[rVV10] ZrTe in P4/nmm, +2.4% biaxial strain in the (001) plane, other dimensions held (remark: doubtful): frequency of the lowest Γ-point optical mode (negative values denote imaginary frequencies) = 46.63 1/cm
[r²SCAN] LiCa2AgCl6 in R3: frequency of the lowest Γ-point optical mode (negative values denote imaginary frequencies) = 51.70 1/cm, average electronic part of the relative permittivity = 2.926, long-wavelength refractive index n∞ averaged over polarisation directions = 1.711, Δn (ne − no) = -0.007
[PET-MAD-S 1.6 (machine-learned potential)] Ge3Si2C in I-4m2: frequency of the lowest Γ-point optical mode (negative values denote imaginary frequencies) = 100.1 1/cm
[PBEsol] CuCrSe2 in R3m: frequency of the lowest Γ-point optical mode (negative values denote imaginary frequencies) = 81.82 1/cm